compound  system  theory  remark  Ga 2p chemical shift in binding energy, referenced to the average of all Ga sites in the defect-free film [eV]
a-InGaZnO4 at a low density of 5.53 g/cm³  Ga atom (neighbours O at 1.82, 1.84 and 1.87 Å; H at 1.62 Å; nearest metal Ga at 3.06 Å; 1.62 Å from the defect) at an O vacancy holding two H (charge +2; as one H on metal and a hydroxyl; the missing O was bonded to 3 In and 1 Ga; nearest metals Ga at 1.9 Å, In at 2.3 Å, In at 2.4 Å, In at 2.6 Å and In at 3.5 Å)  r2SCAN ΔSCF  not checked against measurements; a learned potential made the glass; includes a lasting rearrangement of the glass; without the cell's charged background, about 0.2 eV higher per unit of positive charge  0.37